Calculated properties

a-In-Ga-Zn-O (In:Ga:Zn = 3:2:1) containing an O_i defect, charge 0, as a peroxide ion, with O bonded to Ga at 1.88 Å, In at 2.26 Å, and O bonded to In at 2.10 Å, In at 2.24 Å
functional: DFT-r2SCAN
remark: a learned potential made the glass
O-O bond length: 1.470 Å
highest harmonic wavenumber of the defect's atoms, with the host held: 901 cm-1
mean Bader charge of that O: -0.70 e

ordered Hf0.5Zr0.5O2 [Pc, monoclinic], V_O–Sc_Hf center, polar orthorhombic phase, Hf and Zr in alternate (001) planes, charge +2, spin 1/2, on the O site with 2 Hf and 1 Zr at a mean 2.11 Å, about C1 symmetry, nucleus: Hf with 7 O at 2.06 to 2.26 Å, 3.16 Å from the atom with the most spin
functional: DFT-HSE06
remark: the isotropic part lacks core polarization
principal ¹⁷⁷Hf hyperfine value (smallest in size): -1.29 MHz
principal ¹⁷⁷Hf hyperfine value (middle in size): -1.89 MHz
principal ¹⁷⁷Hf hyperfine value (largest in size): -1.92 MHz

AlN, Sc_Al–S_N center, charge 0, spin 1/2, about Cs symmetry, nucleus: Sc with 4 N at 2.05 to 2.46 Å and 1 S at 2.39 Å, part of the defect and with the most spin
functional: PBEsol on HSE06 geometries
net spin on the atom (in its Voronoi cell): 0.441 electrons

OH-terminated β-Ga2O3(010) with 5.8 terminal and 5.8 bridging hydroxyls per nm², O atom (in C4H10AlO; bonded to C and Al, and to Ga of the surface; accepting an H bond from O) of the adsorbed product of the step O-H* + AlMe2(OiPr) → O-AlMe(OiPr)* + CH4, coverage 0.73 per nm²
functional: r²SCAN+rVV10
remark: the product may have lower forms
bond length O-C: 1.46 Å
bond length O-Al: 1.88 Å
bond length O-Ga (to the surface): 2.14 Å
hydrogen-bond length from H to its acceptor (accepted from O): 2.18 Å
height above the adsorbate-free surface's top heavy atom: -0.2 Å

InP:Ca (F-43m, N_Ca = 6.1×10²⁰ cm⁻³, 3.12% of In sites), periodic array of neutral dopants, at the undoped r2SCAN+rVV10 lattice, no spin-orbit coupling
functional: LAK on r²SCAN geometries
remark: not checked against measurements
Fermi level below the valence band edge (undoped host with as many holes in jellium): 0.165 eV

RuO2 [P4_2/mnm, tetragonal], V_O–N complex, N next to 3 Ru
functional: DFT-r2SCAN
remark: run without spin, though r2SCAN would give the crystal moments
Bader charge of N: -0.81 e
Bader volume of N: 10.2 Å³

3C-SiC [F-43m, cubic], point defect Co_Si, 3C polytype, charge -1, spin 2, about D2d symmetry
functional: PBEsol on HSE06 geometries
remark: not a gapped ground state in this method
net spin on all the C atoms: 1.24 electrons
net spin on all the Co atoms: 2.28 electrons
net spin on all the Si atoms: 0.47 electrons

pristine Ru(0001), ordered monolayer of the phosphonic acid C6H2F5O3P (R-PO(OH)2 → RPO3H* + ½ H2, R = pentafluorophenyl), 3.97 molecules per nm², 2 per cell
functional: rev-vdW-DF2
remark: not checked against measurements
reaction energy per molecule (from the uncoated surface and the gas, negative if favourable): -2.56 eV
reaction energy per area (from the uncoated surface and the gas, negative if favourable): -10.2 eV/nm²
work function of the uncoated surface: 5.34 eV

Si(OEt)4 adsorbed on fluorinated bixbyite In2O3(111), with 3.4 bridging F per nm², coverage 0.56 per nm², intact
functional: ωB97M-V//r²SCAN+rVV10
remark: not checked against measurements; a bond of the surface opens
adsorption energy (negative if bound): -2.26 eV

rutile TiO2 [P42/mnm], Al on Ti's site next to interstitial H, charge -1, spin 1/2, about C1 symmetry, nucleus: Ti with 6 O at 1.97 to 2.04 Å, with the most spin
functional: r²SCAN on HSE06 geometries
remark: hardly checked against measurements for such a metal; much of the isotropic part may be the PAW potential's error; the orbital term is left out, and may be large; in a test radical the isotropic part was over 25% off the all-electron value
isotropic ⁴⁷Ti hyperfine coupling a: 8.30 MHz

amorphous InGaO_x (In/Ga = 1/5), O atom (bonded to 3 Ga; 3.30 Å from the defect) at an O vacancy holding two H (charge 0; as two H on metals; the missing O was bonded to 3 Ga; nearest metals Ga at 2.0 Å, Ga at 2.1 Å, Ga at 2.5 Å, Ga at 3.4 Å and In at 3.5 Å)
functional: LAK on r²SCAN geometries
remark: such values missed their lab check; a learned potential made the glass
quadrupole coupling C_Q of ¹⁷O: 6.28 MHz

Si, Se_Si–Pt_Si center, charge +1, spin 1/2, about C1 symmetry, nucleus: Si with 4 Si at 2.35 to 2.38 Å, 3.85 Å from the atom with the most spin
functional: DFT-HSE06
remark: sensitive to the k-mesh; rough, as it's sensitive to the k-mesh; the isotropic part lacks core polarization
isotropic ²⁹Si hyperfine coupling a: -33.9 MHz
axial ²⁹Si hyperfine coupling b (A∥ = a + 2b): -4.39 MHz